Compound, Symmetry, Case, Method, Remark, Result
trigonal Pt2Al3, "P-3m1, trigonal", "tantalum-for-platinum substitution, substituted fraction x = 1/18", DFT-r2SCAN, -, energy of substitution 5.07 eV
trigonal ScAl5N6, "P3m1, trigonal", "neutral nitrogen vacancy (site 2 of 6), 48 atoms/cell", DFT-PBEsol, -, total spin moment per cell 1 μB; maximum local spin moment 0.101 μB
Ba2CuO4, I4/mmm, "(001) surface, 12.8 Å film", mBEEF, doubtful: it includes the strain energy of another functional's geometry, surface energy per unit area 0.33 J/m²
trigonal Ni2In3, "P-3m1, trigonal", "bismuth-for-indium substitution (11-fold site), substituted fraction x = 1/18", DFT-PBEsol, "doubtful: the average over energy may be far from the value at the Fermi level itself, and can even change the other way", density of electronic states g(E) within roughly 0.4 eV on either side of the Fermi level 0.354 states/eV per atom